DFT results

At the r2SCAN meta-GGA level, Fe6Ga2C in P4/mmm shows a magnetic moment of 0.6 Bohr magnetons per atom.